Within v2-sregTM, the (10-11) surface of HfCo6Si6 (P6/mmm) (11.0 Å film) is found to have an electronic DOS in a window of about ±0.2 eV centered on the Fermi energy of 0.557 states/eV per atom.
Within r²SCAN+SOC, Sn substituting for Ga in La2Ni3Ga2 (P21/m) (1 in 8) (remark: doubtful: it includes the strain energy of another functional's geometry) is found to have an energy of substitution of 0.19 eV.
Within optB86b-vdW, the (101) surface of BaPt4Al4 (I4/m) (8.2 Å film) (remark: doubtful: it includes the strain energy of another functional's geometry) is found to have a surface formation energy of 1.53 J/m^2.
Zr$_{2}$Ti$_{4}$NbN$_{7}$ (Immm, #71) was studied in mBEEF (remark: doubtful: it includes the strain energy of another functional's geometry), where its E$_{form}$ equals -1.68 eV/atom.